Calculated properties

tetragonal O₆Pb₂TiZr (P4mm)
functional: rSCAN
remark: doubtful: it includes the strain energy of another functional's geometry
enthalpy of formation: -2.68 eV atom⁻¹

trigonal AlGaN₂ (P3m1), (11-20) slab, 6.3 Å film
functional: HSE06@PBE
electron affinity: 3.32 eV

monoclinic Ag₂CuSn (Pm), (010) slab, 16.0 Å film
functional: r2SCAN
density of electronic states g(E) within roughly 0.2 eV on either side of the Fermi level: 0.287 states/eV per atom

orthorhombic CuS₃Ta (Pnma), Nb_{Ta} defect, 1 in 8
functional: r2SCAN
unit cell dimension a: 9.548 angstrom
b-axis lattice constant: 3.513 angstrom
lattice parameter c: 11.89 angstrom
average distance from the impurity site to the 8 nearest atoms: 2.571 angstrom
relative change in volume per atom: -0.059 %

monoclinic MoNbSe₄ (Cm)
functional: r2SCAN+rVV10
remark: doubtful: it includes the strain energy of another functional's geometry
enthalpy of formation: -0.85 eV atom⁻¹

hexagonal PbS (P6₃mc), (10-10) slab, 3.6 Å film
functional: PW91
electron affinity: 3.45 eV
measured: PbS (Fm-3m): electron affinity = 4.6 eV (300 K)

triclinic GeSi₅ (P-1), As_{Ge} defect, 1 in 4
functional: PBE
substitution energy: 0.36 eV

rocksalt FNa (Fm-3m), (001) slab, 4.7 Å film
functional: PBE
ionisation energy: 6.79 eV

trigonal Cu₂Pt (P-3m1)
functional: PBEsol
computed E_gap: 0.00 eV

orthorhombic Br₆Cs₂LiSb (Amm2)
functional: PBEsol
remark: doubtful: it includes the strain energy of another functional's geometry
enthalpy of formation: -1.41 eV atom⁻¹

orthorhombic K₂LiP (Cmcm)
functional: PET-OMat-S (machine-learned potential)
average volume per atom: 29.0 Å³ per atom

tetragonal CaIn₂Si₂ (P4mm)
functional: r2SCAN+D4
remark: doubtful: it includes the strain energy of another functional's geometry
enthalpy of formation: 0.02 eV atom⁻¹

Se₆VZr₂, isolated sheet
functional: PBE
density of electronic states g(E) within roughly 0.4 eV on either side of the Fermi level: 0.447 states/eV per atom
spin polarization near E_F: 72.34 %
maximum spin magnetic moment on a single atom: 1.172 Bohr magnetons

hexagonal HfN₈Nb₄Zr₃ (P-6m2)
functional: PET-MAD-S 1.6 (machine-learned potential)
average volume per atom: 11.3 Å³ per atom

tetragonal AgCuTi₂ (P4mm), Sc_{Ti} defect (next to 2 Ag, 4 Cu and 8 Ti), 1 in 16
functional: PBEsol
unit cell dimension a: 3.166 angstrom
lattice parameter c: 6.093 angstrom
average distance from the impurity site to the 14 nearest atoms: 2.914 angstrom
relative change in volume per atom: 1.061 %

H₂Ti, (101)-oriented film, about 8 Å thick, with Cl for the outermost H
functional: PBEsol
work function φ: 3.74 eV